Computed values

Formula & Symmetry & Theory & Electronic band gap at the HSE06 level [eV] \\
\hline
Cr2NaO5 & C2/c & HSE06 & 0.00 \\